monoclinic HfO$_{2}$ (space group P2$_{1}$/c, no. 14), (010) face, film thickness 5.1 Å
functional: GGA-PBEsol
E$_{vac}$ − E$_{CBM}$: 1.68 eV
experiment: HfO2 (phase not stated): electron affinity 2.5 eV